At the r²SCAN+rVV10 level, NbOI2-type monolayer NbOI2 (at +2% strain along the metal-oxygen chain axis with the other axis held, relaxed from a polar start) (remark: not checked against measurements) shows a shortest Nb–O interatomic distance for Nb with 6 neighbours of 1.80 Å, a max. Nb-O distance (Nb CN = 6) of 2.17 Å, a shortest Nb–I interatomic distance for Nb with 6 neighbours of 2.78 Å and a max. Nb-I distance (Nb CN = 6) of 2.89 Å.